DFT results

Q: What does r2SCAN+rVV10 give for a loss peak (mostly the antisymmetric N-H stretch of NH2 bonded to two Hf) in the infrared difference spectrum (after less before, reacting groups only, field normal to the surface, 20 cm-1 line width) of the step N-H* + SiMe3(NMe2) → N-SiMe3* + HNMe2 on amine-functionalized monoclinic HfO<sub>2</sub>(001) (3.8 bridging NH<sub>2</sub> per nm², 3.8 bridging OH per nm²) (in-plane cell area of 1.1 nm²) (remark: such values missed their lab check in r2SCAN+rVV10; the product may have lower forms)?
A: The harmonic normal-mode frequency is 3556 cm^-1.